- C diffusing along the Σ11 (113)[1-10] STGB of fcc Rh: DFT (PBEsol) (remark: the same calculation in r2SCAN missed its lab check) segregation energy from its most stable site in bulk Rh (negative if bound) -0.41 eV